Simulation summary

Crystal; Symmetry; Method; Result
manganese hexafluorozirconate (MnZrF6); C2/m; r2SCAN+U+rVV10; "quadrupole coupling size (Zr) 38.8 MHz; highest NQR line (Zr) 10.5 MHz"
O12 P4 Pb1 Rb2; I-4; r2SCAN; "mean Bader basin volume (Rb) 25.0 Å³; mean Bader basin volume (Pb) 20.7 Å³; mean Bader basin volume (P) 3.0 Å³; mean Bader basin volume (O) 16.7 Å³"